Calculations on AlCl₃ on an amorphous SiO₂ surface with an Si-CH₃ density of 4.1 nm⁻² (molecular adsorption, coverage 0.69 nm⁻²) with r²SCAN+rVV10 (remark: not checked against measurements; one small patch, and a learned potential made the glass; counts from the monomer, though the vapour can be largely dimers) yield an adsorption energy (negative if bound) of -1.33 eV.
With r²SCAN, we obtain for an O atom (bonded to 4 Zn; 2.00 Å from the defect) at interstitial H (charge +1; as a hydroxyl; nearest metals Zn at 2.3 Å, In at 2.5 Å, Zn at 2.6 Å, Ga at 2.6 Å and Zn at 2.8 Å) in amorphous InGaZnO₄ (a-InGaZnO₄) (remark: such values missed their lab check; a learned potential made the glass; the sign means little, as η is near 1) a quadrupole coupling C_Q of ¹⁷O of -2.53 MHz and a field-gradient asymmetry η of 0.98.
Calculations on the reaction N-H* + N-AlCl2* → (N)2AlCl* + HCl (later ligand exchange; following N-H* + AlCl3 → N-AlCl2* + HCl; the grafted Al is bonded to one N and two NH2 of the surface) on AlN(10-10), with one NH2 on each top Al and one H on each top N (0.93 nm² cell) with ωB97M-V//r²SCAN+rVV10 (remark: not checked against measurements; may be largely strain; other bonds change too) yield a reaction energy (to the separated products) of 3.19 eV, a reaction energy (to the adsorbed products, before desorption) of 1.66 eV and a desorption energy of the gaseous product of 1.53 eV.
Calculations on the reaction pyrrole → NC4H4* + H* (by N-H scission) on amorphous HfO₂ film surface with an areal OH density of 6.7/nm² (surface cell area 1.19 nm², p = 10 Pa) with transition-state theory on rev-vdW-DF2//r²SCAN+rVV10 (remark: this method missed its lab check on sticking probabilities; a higher saddle may lie on the way; an approximate top, which may be no true saddle; one patch of a glass that a learned potential made; with estimated vibrations) yield a log10 of the rate constant of the reaction from the adsorbed state in s⁻¹ (250 °C) of 7.0.